PBEsol gives MgHfPtPd (F-43m) a density of states N(E) averaged over approximately E_F ± 0.4 eV of 0.534 states/eV per atom.
r2SCAN+rVV10 gives Mg2Zn5FeSe4Te4 (#156) (two widely spaced dopants) a net μ_spin per cell of 8 Bohr magnetons and a largest atomic spin magnetic moment of 3.454 Bohr magnetons.
HSE06 gives the (110) surface of MgScRhZn (F-43m) (6.8 Å film) a calculated energy band gap of 0.0 eV.
HSEsol predicts that Pu2Ni2In (#127) (remark: not the ground state) has a calculated energy band gap of 0.0 eV.
HSE06 gives neutral interstitial H in Ti7Co3 (#186) (Ti-rich limit, 40-atom supercell) (remark: doubtful: it includes the strain energy of another functional's geometry) an E_f of -0.4 eV.
PBEsol predicts that a (11-20) thin film of RbRuF6 (around 8 angstroms thick, outermost fluorine swapped out for chlorine) has a conduction band minimum below the vacuum level of 6.4 eV.
mBJ gives Ba8Sb3AsH4 (I4mm) an effective mass of electrons of 0.32 m₀.
r2SCAN predicts that Ag on the Au site in La2Au (#62) (substitution level 1/8) has an energy of substitution of 1.4 eV.
HISS+SOC gives a (0 0 1) slab of TaNb2 (#139) (9.8-Å-thick slab) (remark: doubtful: it includes the strain energy of another functional's geometry) a surface energy per unit area of 2.5 J m⁻².
HSE06 predicts that a neutral Au vacancy (5-fold site) in Sr2MgAu3Ga4 (P-4m2) (30-atom cell, from the pure elements) (remark: doubtful: it includes the strain energy of another functional's geometry) has an E_f of 1.4 eV.
PBEsol predicts that the (010) surface of In2Ga3As3Sb2 (Cm) (4.2 Å film) has a valence band maximum below the vacuum level of 5.0 eV.
r2SCAN gives N substituting for O (2-fold site) in SrAl2Ge2O8 (P-3) (1 in 24) an a-axis length of 5.312 angstrom, a cell parameter along the c axis of 7.802 angstrom, an average nearest-neighbor distance at the 2-coordinate dopant site of 1.774 angstrom and a per-atom volume change ΔV/V_0 of 0.387 %.
DD-PBE0 predicts that Bi on the Ge site in Zn2GeO4 (#141) (substitution level 1/4) has a calculated electronic gap between occupied and empty levels of 0.000 eV.
r2SCAN+rVV10 gives Ni on the P site in wurtzite-derived Zn2PN3 (with 25% nickel) a net μ_spin per cell of 1 Bohr magnetons and a largest atomic spin magnetic moment of 0.632 Bohr magnetons.
OFR2 gives a neutral Mg antisite on the Ga site in Mg3Y3PdGa2 (#157) (supercell size: 27 atoms, reference: pure elements) (remark: doubtful: it includes the strain energy of another functional's geometry) an E_f of 1.8 eV.
PBEsol predicts that a (1 1 0) slab of CrMoAs2 (#26) (14.5-Å-thick slab) (remark: doubtful) has a density of states N(E) averaged over approximately E_F ± 0.2 eV of 0.759 states/eV per atom, a spin polarization P close to the Fermi level of -5.17 % and a largest atomic spin magnetic moment of 1.829 Bohr magnetons.